Calculated properties

| Compound | Space group | System | measured | Functional | Remark | Result |
|---|---|---|---|---|---|---|
| tetragonal magnesium titanium oxide MgTiO3 | #99 | - | - | SevenNet-0 (machine-learned potential) | doubtful: the cell is unstable against strain in DFT | elastic constant C11 157.2 GPa; elastic constant C12 26.55 GPa; elastic constant C13 28.27 GPa; elastic constant C33 59.43 GPa; elastic constant C44 -545.5 GPa |
| cubic InBTeF4 | #216 | - | - | PET-MAD-S 1.6 (machine-learned potential) | - | elastic constant C11 50.05 GPa; elastic constant C12 40.76 GPa; elastic constant C44 -10.22 GPa |
| cubic nickel silicide NiSi | #221 | same cell size and shape as NiGa | - | MACE-MPA-0 (machine-learned potential) | - | elastic constant C11 98.95 GPa; elastic constant C12 85.66 GPa; elastic constant C44 -3.26 GPa |
| cubic titanium oxide TiO2 | #225 | same cell size and shape as HfO2 | unstrained TiO2 (P42/mnm): Poisson's ratio 0.28 (296 K, purity 99.6%, sample density 4.01 g/cm3); unstrained TiO2 (tetragonal): shear modulus 113 GPa (293 K, polycrystal average from single-crystal data), Young's modulus 280 GPa | PBE | - | elastic constant C11 395.1 GPa; elastic constant C44 -0.98 GPa; shear modulus (Hill average) 54.98 GPa; Young's modulus (Hill average) 145.1 GPa; Poisson's ratio (Hill average) 0.319 |
| AgCu2Sn | F-43m | - | - | SevenNet-0 (machine-learned potential) | - | elastic constant C11 78.45 GPa; elastic constant C12 112.7 GPa; elastic constant C44 3.97 GPa |
| cubic FeCoPd2 intermetallic | #225 | - | - | PBEsol | doubtful: the cell is unstable against strain in DFT | elastic constant C11 130.9 GPa; elastic constant C12 223.1 GPa; elastic constant C44 107.9 GPa |
| β-TaRu | - | - | - | r2SCAN+rVV10 | doubtful: the cell is unstable against strain in DFT | elastic constant C11 124.1 GPa; elastic constant C12 352.4 GPa; elastic constant C44 90.45 GPa |
| cubic sodium oxide Na2O | #224 | same cell size and shape as Ag2O | - | LDA | - | elastic constant C11 52.24 GPa; elastic constant C12 76.38 GPa; elastic constant C44 5.46 GPa |
| hexagonal rhenium silicide Re2Si | #194 | - | - | PBEsol | doubtful: the cell is unstable against strain in DFT | elastic constant C11 -1823 GPa; elastic constant C12 2509 GPa; elastic constant C13 202.7 GPa; elastic constant C33 590.9 GPa; elastic constant C44 -30.37 GPa |
| trigonal Pb6C5Ge | #156 | - | - | SevenNet-0 (machine-learned potential) | - | elastic constant C11 105.9 GPa; elastic constant C12 65.32 GPa; elastic constant C13 59.60 GPa; elastic constant C33 116.1 GPa; elastic constant C44 -2.97 GPa |
| trigonal potassium lithium iron fluoride K2LiFeF6 | #164 | - | - | SevenNet-0 (machine-learned potential) | - | elastic constant C11 44.36 GPa; elastic constant C12 16.90 GPa; elastic constant C13 8.88 GPa; elastic constant C33 74.71 GPa; elastic constant C44 -2.27 GPa |
| double perovskite Cs2AgInBr6 | Fm-3m | on the lattice of Cs2AgBiBr6 | - | PBEsol | - | elastic constant C11 10.59 GPa; elastic constant C12 21.48 GPa; elastic constant C44 8.18 GPa |